Computed values

## MnGa (R-3m)
r2SCAN results
ρ_calc: 7.10 g cm⁻³
energy relative to competing phases: 67 meV atom⁻¹
E_coh: 3.20 eV per atom
total DOS at the Fermi energy: 0.54 per eV per atom